Calculated properties

crystal, space group, theory, mean Ta–neighbor distance (14 nearest neighbors) [Å]
TaV2Pt, Ama2, PBEsol, 2.858